{"compound": "WIr3Ga2", "space_group": "P4/mmm", "method": "r2SCAN", "interband ε2 (3 eV)": 17, "interband ε2 (5 eV)": 11}
{"compound": "intermetallic Mg₃Au₄In₇", "space_group": "#12", "method": "r2SCAN", "shear modulus [GPa]": 14.0, "Young's modulus [GPa]": 39.0, "Poisson ratio": 0.39, "density [g/cm³]": 8.88, "hydrostatic bulk modulus [GPa]": 57.2, "universal anisotropy index": 0.58}
{"compound": "intermetallic ScMgAuZn", "space_group": "#216", "method": "r2SCAN", "interband ε2 (0.5 eV)": 40, "interband ε2 (0.75 eV)": 57, "interband ε2 (1 eV)": 39, "interband ε2 (1.25 eV)": 27, "interband ε2 (1.5 eV)": 12, "interband ε2 (2 eV)": 7.7}
{"compound": "NiGeTe₄", "space_group": "#10", "method": "r²SCAN+rVV10", "quadrupole coupling size (Ge) [MHz]": 10.1, "highest NQR line (Ge) [MHz]": 1.68}
{"compound": "CrO₂ (chromium oxide)", "space_group": "#62", "method": "r²SCAN+U", "mean Bader charge (Cr) [e]": 2.06, "mean Bader charge (O) [e]": -1.03}
{"compound": "Gd(IO3)3", "space_group": "P21/c", "method": "r2SCAN", "gap slope with pressure [meV/GPa]": -33.2, "computed gap slope with log volume [eV]": 1.10, "computed least direct gap slope with log volume [eV]": 0.59, "log moment slope with log volume": 0.00, "hydrostatic bulk modulus [GPa]": 33.2}
{"compound": "Y11In9Ga4", "space_group": "Cmmm", "method": "r2SCAN", "energy of formation [eV per atom]": -0.65}
{"compound": "intermetallic Rh₅Zn₂Al", "space_group": "#139", "method": "r2SCAN", "interband ε2 (3 eV)": 13, "interband ε2 (5 eV)": 6.2}
{"compound": "Tutton salt Rb₂Ni(SeO₄)₂·6H₂O", "method": "r²SCAN+U", "gap slope with pressure [meV/GPa]": -55.1, "computed gap slope with log volume [eV]": 1.47, "computed least direct gap slope with log volume [eV]": 1.17, "log moment slope with log volume": -0.02, "hydrostatic bulk modulus [GPa]": 26.8}
{"compound": "Sr₃ZnAl₃Ge₂ (strontium zinc aluminum germanide)", "space_group": "#189", "method": "r2SCAN", "computed band gap [eV]": 0.00}
{"compound": "NaMnVSe₃ (sodium manganese vanadium selenide)", "space_group": "#11", "method": "r2SCAN", "volume [Å³ per atom]": 22.4}
{"compound": "C₁₃H₈ClCuN₅O", "space_group": "#11", "method": "r²SCAN+rVV10", "bulk over shear modulus": 2.42, "longitudinal sound speed [km/s]": 3.74, "transverse sound speed [km/s]": 1.93, "mean sound speed [km/s]": 2.16, "Debye temperature [K]": 298, "minimum lattice thermal conductivity [W/(m K)]": 0.91}